Computed values

BaSrAl4S4Se4 (C222), at 2 GPa by HSE06 => calculated lowest direct band-gap energy E_dir 4.427 eV
SrPt3Si2 (P6/mmm, no. 191) by PBEsol => heat of formation -0.88 eV/atom